First-principles data

HSE06@PBE run on rock-salt lead(II) telluride (110) surface [Fm-3m], 4.6 Å thick film finished: electron affinity = 3.43 eV [experiment: PbTe (Fm-3m): electron affinity = 4.6 eV]
DFT (PBEsol) run on Al5As4Sb [R3m], (11-20) surface, 8.2 Å film finished: electron affinity = 4.33 eV
MS2 run on ZrSnS2Se2, two-dimensional structure (remark: doubtful) finished: electron affinity = 6.04 eV
DFT (PBEsol) run on Ga2PAs [P3m1], (11-20) surface, 3.9 Å film finished: electron affinity = 3.84 eV
DFT (PBEsol) run on zirconium dioxide (ZrO2) [Pca21], (100) surface, 5.3 Å thick film finished: electron affinity = 3.60 eV [experiment: ZrO2 (phase not stated): electron affinity = 2.07 eV]
DFT-LDA run on BiScSb2Se2Te4, two-dimensional structure (remark: doubtful) finished: electron affinity = 4.90 eV
DFT (PBE) run on Al3P2As (010) surface [Imm2], 11.8 Å thick film finished: electron affinity = 4.40 eV
PW91 run on WSBr (001) surface [F-43m], 5.0 Å thick film finished: electron affinity = 4.21 eV